{"compound": "non-crystalline InGaZnO4", "system": "O atom (bonded to 2 Ga and 1 Zn; 3.29 Å from the defect) at an O vacancy holding one H (charge -1; as H on metal; the missing O was bonded to 2 Ga and 1 Zn; nearest metals Ga at 1.9 Å, Zn at 2.5 Å, Ga at 2.9 Å, Ga at 3.1 Å and In at 3.6 Å)", "method": "HSE06 on r²SCAN geometries", "remark": "such values missed their lab check; a learned potential made the glass; metals trap two of the electrons, and in HSE06 such forms are almost never as stable as charge +1; includes a lasting rearrangement of the glass", "quadrupole coupling C_Q of ¹⁷O [MHz]": 6.46}